Calculated properties

At the SevenNet-l3i5 (machine-learned potential) level, a neutral indium vacancy (VIn) (12-fold site) in CaIr₂In₇ (I4/mmm) (30-site supercell, all Δμ = 0 relative to the elemental phases) shows a formation enthalpy of 0.58 eV.

According to r2SCAN, a neutral zinc-on-platinum antisite defect (ZnPt) in PtCu₃Zn₄ (Pmma) (32-site supercell, all Δμ = 0 relative to the elemental phases) has a formation enthalpy of 1.19 eV.

At the PET-OMat-S (machine-learned potential) level, a neutral phosphorus-on-aluminum antisite defect (PAl) in Ga₂AlBP₄ (P3m1) (32-site supercell, all Δμ = 0 relative to the elemental phases) shows a formation enthalpy of 2.48 eV.

At the r2SCAN level, a neutral calcium-on-zirconium antisite defect (CaZr) in CaZrIr₂ (P4/mmm) (32-site supercell, all Δμ = 0 relative to the elemental phases) shows a formation enthalpy of 2.27 eV.

At the HSE06 level, a neutral tantalum vacancy (VTa) in Ta₂Pt₉Ag (P4/mmm) (24-site supercell, all Δμ = 0 relative to the elemental phases) (remark: doubtful: it includes the strain energy of another functional's geometry) shows a formation enthalpy of 4.58 eV.

According to r2SCAN, a neutral ruthenium vacancy (VRu) (next to 3 Mo, 5 Ru and 4 W) in W₃Mo₃Ru₇ (R3m) (52-site supercell, all Δμ = 0 relative to the elemental phases) has a formation enthalpy of 0.87 eV.

According to rev-vdW-DF2, a neutral copper-on-palladium antisite defect (CuPd) (site 1 of 2) in Pd₆CuGa (P4/mmm) (32-site supercell, all Δμ = 0 relative to the elemental phases) (remark: doubtful: it includes the strain energy of another functional's geometry) has a formation enthalpy of -0.01 eV.

According to SCAN+rVV10, a neutral indium vacancy (VIn) (site 2 of 2) in In₄Ga₃Sb₇ (I-4m2) (28-site supercell, all Δμ = 0 relative to the elemental phases) (remark: doubtful: it includes the strain energy of another functional's geometry) has a formation enthalpy of 2.63 eV.

According to SOGGA, a neutral germanium-on-magnesium antisite defect (GeMg) in MgY₂GeO₆ (R-3) (40-site supercell, all Δμ = 0 relative to the elemental phases) has a formation enthalpy of 4.96 eV.

At the PET-OMat-S (machine-learned potential) level, a neutral aluminum vacancy (VAl) (14-fold site) in LuFe₄Al₈ (I4/mmm) (26-site supercell, all Δμ = 0 relative to the elemental phases) shows a formation enthalpy of 2.10 eV.

At the PET-OMat-S (machine-learned potential) level, a neutral arsenic-on-gallium antisite defect (AsGa) (site 2 of 3) in InGa₃Al₄As₈ (Pm) (32-site supercell, all Δμ = 0 relative to the elemental phases) shows a formation enthalpy of 1.71 eV.

At the PBEsol level, a neutral calcium-on-magnesium antisite defect (CaMg) in CaMg₃Bi₃ (R-3) (28-site supercell, all Δμ = 0 relative to the elemental phases) shows a formation enthalpy of -0.45 eV.

At the r²SCAN+SOC level, a neutral molybdenum vacancy (VMo) in Ta₆WMo (I4/mmm) (32-site supercell, all Δμ = 0 relative to the elemental phases) (remark: doubtful: it includes the strain energy of another functional's geometry) shows a formation enthalpy of 3.28 eV.

At the LDA level, a neutral arsenic-on-gallium antisite defect (AsGa) (site 2 of 4) in Ga₈PAs₇ (Fmm2) (32-site supercell, all Δμ = 0 relative to the elemental phases) (remark: doubtful: it includes the strain energy of another functional's geometry) shows a formation enthalpy of 2.03 eV.

At the HSE06 level, a neutral sulfur vacancy (VS) (site 5 of 5) in Mg₂Cd₃S₅ (R3m) (30-site supercell, all Δμ = 0 relative to the elemental phases) (remark: doubtful: it includes the strain energy of another functional's geometry) shows a formation enthalpy of 4.00 eV.

At the HSE06+D3(BJ) level, a neutral nitrogen self-interstitial (Nᵢ) in H₂HgNCl (Pmma) (40-site supercell, all Δμ = 0 relative to the elemental phases) (remark: doubtful: it includes the strain energy of another functional's geometry) shows a formation enthalpy of 2.43 eV.